First-principles data

formula, symmetry, functional, result
Pt2SnTe3, P-3m1, r²SCAN+rVV10, Pt–Te nearest-neighbor distance 2.66 Å; Pt–Sn nearest-neighbor distance 2.77 Å
KLiHg2Br6, R-3, r²SCAN+rVV10, Hg–Br nearest-neighbor distance 2.56 Å; Li–Br nearest-neighbor distance 2.70 Å; K–Br nearest-neighbor distance 3.16 Å
DyRh3B, Pm-3m, r2SCAN meta-GGA, Rh–B nearest-neighbor distance 2.08 Å; Dy–Rh nearest-neighbor distance 2.95 Å
NaSn2VBr8, P2/m, r²SCAN+U+rVV10, V–Br nearest-neighbor distance 2.52 Å; Sn–Br nearest-neighbor distance 2.83 Å; Na–Br nearest-neighbor distance 2.84 Å